Simulation summary

According to rev-vdW-DF2, the band of the Hf-Cl stretch of Cl bonded to Hf (mixed with the bend of OH bonded to C and Hf; one mode per cell) at the reacting site after the step O-HfCl3* + glycol → O-HfCl2(OCH2CH2OH)* + HCl (earlier: HfCl4 binds at O-H and loses Cl as HCl) on hydroxylated (101) face of α-cristobalite SiO2 with 4.9 OH nm⁻² present as single silanols (supercell cross-section 1.6 nm²) (remark: the product may have lower forms) has a mean length of the stretching bonds of 2.364 Å.